DFT results

Calculations on the reaction [Te(OH)6](aq) ⇌ [TeO(OH)5]⁻(aq) + H⁺(aq) with DLPNO-CCSD(T)/CBS//B3LYP-D4 plus ωB97M-V/SMD solvation with no outer waters and a literature proton hydration energy (remark: the same calculation in ωB97M-V/SMD missed its lab check; the method's mean absolute error on like measurements is 4.4 log units) yield an ionisation constant pKa at 25 °C of 8.9. Calculations on Ir-for-W substitution in amorphous W39Si23N38 (mean over sites) with RPBE on r2SCAN geometries (remark: not checked against measurements; a learned potential made the glass) yield a site-substitution energy against elemental bulk Ir and W of -0.15 eV.